Simulation summary

crystal; symmetry; system; theory; ΔE_sub [eV]
Ta5Ba2O9; P4/mmm; nitrogen replacing oxygen (NO) (site 1 of 4), on 1 of 18 sublattice sites; PBEsol; 1.65